crystal	space group	system	method	calculated band gap [eV]
Mg3PtPd	-	thin film exposing the (001) face, ~9 Å thick ({110} of the parent tetragonal lattice), outermost Mg replaced by Zn	HSE12s	0.0
Ta5Fe	P4/mmm	(101) surface, 9.1 Å film	PBEsol+DMFT	0.0
NiAs-type ScTe	P6_3/mmc	(11-20) surface, film thickness 18.2 Å	r²SCAN+SOC	0.0
MgY4Zn2Al	R-3m	(10-10) surface, film thickness 4.4 Å	DFT (PBEsol)	0.0